First-principles data

HfTa2AlC2 (P63/mmc) | r²SCAN | optical absorption per unit volume of a small spherical particle in water between 400 and 700 nm 12 μm²/μm³ | optical absorption per unit volume of a small spherical particle in water between 700 and 1350 nm 4.6 μm²/μm³
Mg3Au4 (I4/mmm) | r²SCAN | optical absorption per unit volume of a small spherical particle in water between 400 and 700 nm 13 μm²/μm³ | optical absorption per unit volume of a small spherical particle in water between 700 and 1350 nm 2.0 μm²/μm³